| compound | symmetry | theory | energy gap at the r²SCANh level [eV] | minimum direct gap minus fundamental gap from r2SCANh [eV] |
|---|---|---|---|---|
| Cr3AlFe5Ni3O15N | Cm | r2SCANh | 2.17 | 0.10 |